Computed values

formula & symmetry & theory & interband ε2 (3 eV) & interband ε2 (5 eV) \\
\hline
TiNbIn$_{2}$ & P4/mmm & r²SCAN & 13 & 13 \\